Calculated properties

According to r²SCAN-D4/SMD//B3LYP-D4, the aqueous cleavage of the Si-H bond of SiH2(CH3)-H (a cluster model of hydrogen-rich SiC or SiCO) by HF2⁻ (3 further explicit waters, etchant at 1 mol/L, an alternative to the lowest path found, direct path with no adduct) (remark: this method missed its lab check) has a Δ‡G at 25 °C (greatest increase from the reactants or any preceding local minimum) of 79.9 kJ/mol.
According to rev-vdW-DF2 with spin-orbit coupling, polar α-In2Se3-type monolayer In2S3 carrying a GaSe-type InS monolayer on top (polar layer's dipole facing GaSe-type InS, which lies on its fourfold side, 1×1 on 1×1 cells, polar layer strained) (remark: not checked against measurements) has a calculated energy band gap of 0.79 eV.